Task: estimate the r²SCAN result for Ba2AgTeO6 [#87].
Answer: max. atomic-sphere spin moment ms 0.41 Bohr magnetons

Q: What does r²SCAN give for intermetallic Ni6GaSn [#187]?
A: The tin 5s occupation number per atom is 1.4, the centre of gravity of the occupied Sn 5s states with respect to the Fermi energy is -8.82 eV, the tin 5p occupation number per atom is 3.0 and the centre of gravity of the occupied Sn 5p states with respect to the Fermi energy is -4.58 eV.

Q: What does r²SCAN+U give for KBaUO4 [I4mm]?
A: The formation energy is -3.15 eV per atom.

Q: What does r²SCAN shifted to the HSE06 gap give for SrWO4 (strontium tungsten oxide) [#125]?
A: The ordinary index no at 589 nm (E ⊥ c) is 1.94 and the n (E ∥ c, λ = 589 nm) is 2.01.
Experimentally, SrWO4 (scheelite, I41/a) has a refractive index of 1.8696 (at 546.1 nm, in the basal plane) and a refractive index of 1.8807 (single crystal, at 632.8 nm, along c, minimum deviation prism).

Task: estimate the r²SCAN shifted to the HSE06 gap result for ordered Hg0.5Zn0.5S2C2N2 [#82].
Answer: photon energy at which the direct absorption coefficient reaches 1 μm⁻¹ 3.94 eV, computed E_onset − Eg 0.30 eV, photon energy at which the direct absorption coefficient reaches 10 μm⁻¹ 3.98 eV, direct contribution to the absorption coefficient at 589 nm 0.00 per μm and ideal solar cell efficiency for a 0.5 μm thick absorber with direct absorption only 0.0 %

Q: What does r²SCAN give for Ge12Si17P3 [#1]?
A: The (ρλ)_max (worst transport axis) is 79.6 ×10⁻¹⁶ Ω m².

Q: What does HSE give for CsFe2Se3 (cesium iron selenide) [#63]?
A: The computed direct band gap is 2.25 eV.

Q: What does r²SCAN give for La2Ir2Si2C [#12]?
A: The stiffness matrix element C44 is 93.5 GPa, the stiffness matrix element C55 is 37.2 GPa, the stiffness matrix element C66 is 57.4 GPa, the stiffness matrix element C15 is -11.6 GPa, the stiffness matrix element C25 is 3.8 GPa and the stiffness matrix element C35 is -31.4 GPa.

Q: What does r²SCAN give for LaFe2Si2 [I4/mmm]?
A: The average volume per atom is 17.1 Å³/atom.

Q: What does r²SCAN give for intermetallic YRhBi [#216]?
A: The yttrium 4d occupation number per atom is 1.9, the centre of gravity of the occupied Y 4d states with respect to the Fermi energy is -2.00 eV, the rhodium 4d occupation number per atom is 8.5, the centre of gravity of the occupied Rh 4d states with respect to the Fermi energy is -1.90 eV, the bismuth 6s occupation number per atom is 1.6 and the centre of gravity of the occupied Bi 6s states with respect to the Fermi energy is -10.93 eV.

Q: What does r²SCAN give for ordered Mg0.5Zn0.5Cu [#225]?
A: The reflectance at 450 nm is 54 %, the reflectance at 550 nm is 47 %, the reflectance at 633 nm is 84 % and the reflectance at 650 nm is 87 %.

Task: estimate the r²SCAN result for Gd2Ti2O7 [C2/m].
Answer: stiffness matrix element C46 20.1 GPa